Computed values

formula, case, method, remark, result
Si vacancy with added 2 H near the interface of SiO2 on Si0.75Ge0.25(001) strained to Si, "3.5 Å deep in Si0.75Ge0.25, measured from interface 1", HSE06 hybrid DFT, one site in one model; one charge is only metastable; this method missed its lab check, (-1/-2) charge transition level above the VBM of Si0.75Ge0.25 0.98 eV
a Ge vacancy near the interface of HfO2/SiO2 on Si0.75Ge0.25(001) strained to Si, "7.3 Å into the Si0.75Ge0.25 from interface 4, the lower (001) face of Si0.75Ge0.25 against SiO2, at a site bonded to 1 Ge + 3 Si", r2SCAN meta-GGA, one site in one model; one charge is only metastable; a nearby site is lower; a lower state of another sort isn't counted; the defect moves or rebonds away from this site; not converged with the cell's size; the same calculation in HSE06 missed its lab check, (+1/0) charge transition level above the VBM of Si0.75Ge0.25 -0.17 eV
Ge vacancy near the interface of pseudomorphic Si on Si0.75Ge0.25(001), "z = 7.5 Å into Si0.75Ge0.25, with z = 0 at interface 1, site surrounded by 2 Ge and 2 Si nearest neighbours", HISS, one site in one model; a nearby site is lower; a lower state of another sort isn't counted; includes a wider rearrangement of the stack; the same calculation in HSE06 missed its lab check, (-1/-2) charge transition level above the VBM of Si0.75Ge0.25 1.05 eV